Computed values

[PBEsol] hanawaltite (Cl2Hg7O3), (001)-plane biaxial strain: +1%: theoretical band gap Eg = 0.9 eV
[vdW-DF-cx] Hf3Rh5 [Pbam, orthorhombic]: theoretical band gap Eg = 0.0 eV
[HSE06] PbZn4Se2Te3 [I-4m2]: theoretical band gap Eg = 1.3 eV
[HSE06] Hg2LiTe4Tl [Fmm2, orthorhombic]: theoretical band gap Eg = 0.8 eV
[WC] MoNb2O8 [Cmm2, orthorhombic], -1.2% [010] uniaxial strain: theoretical band gap Eg = 1.1 eV
[HSE06] Cs3FeO4 [I4/mmm] (remark: doubtful: two programs disagree under PBEsol): theoretical band gap Eg = 1.1 eV
[WC] BCdCl2CsO3Zn [R3, rhombohedral], at a pressure of 1.5 GPa: theoretical band gap Eg = 3.2 eV
[HSE12s] Al5TiW2 [P4/mmm, tetragonal]: theoretical band gap Eg = 0.0 eV